Si4C3Ge (Pmm2), at 3 GPa by LAK -> density of states N(E) averaged over approximately E_F ± 0.2 eV 0.092 states/eV per atom
GaIn4As5 (Cm) by HISS -> electron band mass 0.05 m_e